Formula; Case; Theory; Result
[Sb(C₂H₄NO₂)(OH)₃]⁻ dissolved in water; "seesaw, singlet, ligand bound by 1 amine N; ligand, in any protonation state: glycinate"; ωB97M-V/SMD//B3LYP-D4 with no outer waters; "IAO partial charge of Sb 1.54 e; intrinsic atomic orbital charge on the glycinate ligand -0.75 e; mean partial charge per coordinated hydroxide in the intrinsic atomic orbital basis -0.60 e; charge of the most positive hydrogen atom in the intrinsic atomic orbital basis 0.384 e"
[SbF₆]⁻ dissolved in water; octahedral structure, 2S + 1 = 1; ωB97M-V/SMD//B3LYP-D4 with no outer waters; "IAO partial charge of Sb 2.69 e; mean q_IAO per F ligand -0.62 e"
[Sb(OH)₄]⁻ dissolved in water; seesaw, S = 0; ωB97M-V/SMD//B3LYP-D4 with no outer waters; "IAO partial charge of Sb 1.53 e; mean partial charge per coordinated hydroxide in the intrinsic atomic orbital basis -0.63 e; charge of the most positive hydrogen atom in the intrinsic atomic orbital basis 0.380 e"
[SbF₅(OH)]⁻ dissolved in water; octahedral structure, 2S + 1 = 1; ωB97M-V/SMD//B3LYP-D4 with no outer waters; "IAO partial charge of Sb 2.63 e; mean q_IAO per F ligand -0.63 e; hydroxo ligand charge q(OH) from IAO population analysis -0.48 e; charge of the most positive hydrogen atom in the intrinsic atomic orbital basis 0.419 e"
[Sb(SO₄)(OH)(H₂O)₂]⁰(aq); "seesaw, singlet, ligand bound by 1 sulfuryl O; ligand, in any protonation state: sulfate"; ωB97M-V/SMD//B3LYP-D4 with no outer waters; "IAO partial charge of Sb 1.72 e; SO₄ ligand charge (IAO) -1.49 e; average net charge per water ligand from IAO population analysis 0.15 e; hydroxo ligand charge q(OH) from IAO population analysis -0.53 e; charge of the most positive hydrogen atom in the intrinsic atomic orbital basis 0.444 e"
[Sb(OH)₃]⁰(aq); trig. pyramidal, 2S + 1 = 1; ωB97M-V/SMD//B3LYP-D4 with no outer waters; "IAO partial charge of Sb 1.64 e; mean partial charge per coordinated hydroxide in the intrinsic atomic orbital basis -0.55 e; charge of the most positive hydrogen atom in the intrinsic atomic orbital basis 0.399 e"
[Sb(C₃H₂O₄)(OH)(H₂O)]⁰(aq); "seesaw, singlet, ligand bound by 2 carboxyl O; ligand, in any protonation state: malonate"; ωB97M-V/SMD//B3LYP-D4 with no outer waters; "IAO partial charge of Sb 1.69 e; intrinsic atomic orbital charge on the malonate ligand -1.32 e; q_IAO(H2O ligand) 0.14 e; hydroxo ligand charge q(OH) from IAO population analysis -0.51 e; charge of the most positive hydrogen atom in the intrinsic atomic orbital basis 0.433 e"